{"compound": "Si", "space_group": "Fd-3m", "system": "interstitial C at the perfect screw dislocation, Burgers vector 1/2⟨110⟩, line along ⟨110⟩, core structure: glide set, reconstructed with a double period, one defect per 15.4 Å of line", "method": "HSE06 on r2SCAN geometries", "remark": "the same calculation in r2SCAN missed its lab check", "binding energy to the dislocation (positive if they attract, Fermi level 0.22 eV above the valence band) [eV]": 2.15, "binding energy to the dislocation (positive if they attract, Fermi level 0.95 eV above the valence band) [eV]": 2.26}